Calculated properties

According to SG4, the (100) surface plane of Pb3CdS4 [Imm2, #44] (4.1 Å thick film) has an electron affinity of 2.7 eV.